Calculated properties

threefold-coordinated Si atom with one dangling bond and three O neighbours, near the interface between SiO2 and Si0.75Ge0.25(110) strained to the Si lattice, 4.3 Å into the amorphous SiO2 from interface 2, total charge 0, reaction: Si-H + H′2 → Si-H′ + HH′ by RPBE + transition-state theory with a kT/h prefactor (remark: one path at one site in one model; the same calculation in HSE06 missed its lab check) -> log10 of the zero-point-corrected forward rate per second (at 125 °C) -18.6, log10 of the zero-point-corrected forward rate per second (at 400 °C) -5.5, log10 of the zero-point-corrected reverse rate per second (at 125 °C) -16.7, log10 of the zero-point-corrected reverse rate per second (at 400 °C) -4.3
SiO2 on strained Si0.5Ge0.5(001), lattice-matched in-plane to Si, Si dangling bond (backed by two Si and one Ge, a model of the Pb1 centre) near the interface, 1.0 Å into the Si0.5Ge0.5 from interface 1, total charge 0, reaction: Si-H → bare Si + H on a nearby anion by r2SCAN + transition-state theory with a kT/h prefactor (remark: one path at one site in one model; the same calculation in HSE06 missed its lab check) -> log10 of the zero-point-corrected forward rate per second (at 125 °C) -21.7, log10 of the zero-point-corrected forward rate per second (at 400 °C) -7.3, log10 of the zero-point-corrected reverse rate per second (at 125 °C) 10.8, log10 of the zero-point-corrected reverse rate per second (at 400 °C) 11.9
regular N atom near the interface of nitrided SiO2 on the polar faces of 4H-SiC, 1.2 Å into the amorphous SiO2 from interface 1, the Si face, (0001), of 4H-SiC against nitrided SiO2, total charge +1, reaction: H in a bond of the channel → H on the interface's N by HISS + transition-state theory with a kT/h prefactor (remark: one path at one site in one model; not checked against measurements) -> log10 of the zero-point-corrected forward rate per second (at 125 °C) 7.7, log10 of the zero-point-corrected forward rate per second (at 400 °C) 10.0, log10 of the zero-point-corrected reverse rate per second (at 125 °C) -15.3, log10 of the zero-point-corrected reverse rate per second (at 400 °C) -3.6
near-interface Ga dangling bond with three As back-bonds at Al2O3/In0.5Ga0.5As(110), 0.8 Å into the In0.5Ga0.5As from interface 2, the lower (110) face of In0.5Ga0.5As against Al2O3, total charge 0, reaction: Ga-H → H in one of that atom's back bonds by r2SCAN + transition-state theory with a kT/h prefactor (remark: one path at one site in one model; the bonds that change differ from those named; not checked against measurements) -> log10 of the zero-point-corrected forward rate per second (at 125 °C) -4.5, log10 of the zero-point-corrected forward rate per second (at 400 °C) 2.8, log10 of the zero-point-corrected reverse rate per second (at 125 °C) 9.0, log10 of the zero-point-corrected reverse rate per second (at 400 °C) 10.8
dangling bond of Ge3≡Ge• type near the Ge(001)/GeO2 interface, 1.5 Å into the Ge from interface 2, total charge 0, reaction: Ge-H → H in one of that atom's back bonds by RPBE + transition-state theory with a kT/h prefactor (remark: one path at one site in one model; not checked against measurements) -> log10 of the zero-point-corrected forward rate per second (at 125 °C) -1.5, log10 of the zero-point-corrected forward rate per second (at 400 °C) 4.6, log10 of the zero-point-corrected reverse rate per second (at 125 °C) 9.5, log10 of the zero-point-corrected reverse rate per second (at 400 °C) 11.1